LiBeVO4 (Cmcm), temperature: 300
functional: r2SCAN meta-GGA
lattice thermal conductivity in its best direction at 300 K by the Boltzmann equation in r2SCAN: 15.05 W/(m K)
mean lattice thermal conductivity with one isotope of each element at 300 K by the Boltzmann equation in r2SCAN: 7.26 W/(m K)
share of the heat-carrying phonons' scattering that is by four-phonon collisions at 300 K by the Boltzmann equation in r2SCAN: 17 %
free path beyond which half of the heat is carried at 300 K by the Boltzmann equation in r2SCAN: 17.6 nm
lattice thermal conductivity along a at 300 K by the Boltzmann equation in r2SCAN: 3.05 W/(m K)
lattice thermal conductivity along b at 300 K by the Boltzmann equation in r2SCAN: 3.62 W/(m K)

Sm$_{3}$Ga$_{5}$SiO$_{14}$ (P3, No. 143), temperature: 300
functional: r2SCAN meta-GGA
lattice thermal conductivity in its best direction at 300 K by the Boltzmann equation in r2SCAN: 1.73 W/(m K)
mean lattice thermal conductivity with one isotope of each element at 300 K by the Boltzmann equation in r2SCAN: 1.27 W/(m K)
share of the heat-carrying phonons' scattering that is by four-phonon collisions at 300 K by the Boltzmann equation in r2SCAN: 26 %
free path beyond which half of the heat is carried at 300 K by the Boltzmann equation in r2SCAN: 3.0 nm
lattice thermal conductivity along a at 300 K by the Boltzmann equation in r2SCAN: 1.04 W/(m K)
lattice thermal conductivity along b at 300 K by the Boltzmann equation in r2SCAN: 1.04 W/(m K)